Calculated properties

transition-state theory on ωB97M-V//r²SCAN+rVV10 predicts that PH3 adsorbed on amorphous Si3N4, surface groups: 4.3 NH2/nm² + 4.3 NH/nm² (1.16 nm² cell) (remark: not checked against measurements; one patch of a glass that a learned potential made; the slab has a lower form) has an Arrhenius desorption activation energy of the intact molecule at 250 °C of 0.25 eV, a lg(k_des/s⁻¹), molecular desorption, T = 150 °C of 11.9, a lg(k_des/s⁻¹), molecular desorption, T = 250 °C of 12.5, a lg(k_des/s⁻¹), molecular desorption, T = 350 °C of 12.9 and a lg(k_des/s⁻¹), molecular desorption, T = 450 °C of 13.1.